DFT results

compound & space group & method & formation energy per atom [eV per atom] & experiment \\
\hline
orthorhombic BaMnF$_5$ & P2$_1$2$_1$2$_1$, No. 19 & r²SCAN+U & -3.45 & - \\
rhombohedral HgGa$_4$P$_4$Se & R3m, No. 160 & r2SCAN meta-GGA & -0.45 & - \\
NaMnSi$_2$O$_6$ clinopyroxene & - & r²SCAN+U & -2.73 & - \\
Mn(SeO3)2 & P21/c & r²SCAN+U & -1.21 & - \\
cuprorivaite (CaCuSi$_4$O$_{10}$) & - & r2SCAN meta-GGA & -2.81 & - \\
monoclinic Cu(C$_4$H$_4$N$_2$)(SCN) & P2$_1$, No. 4 & r²SCAN+rVV10 & 0.11 & - \\
K2CuCl3 & Pnma & r²SCAN+rVV10 & -1.74 & - \\
orthorhombic NiMoO$_4$ & Cmcm, No. 63 & r²SCAN+U & -1.73 & NiMoO4 (C2/m): formation enthalpy -251.3 kcal/mol (298 K) \\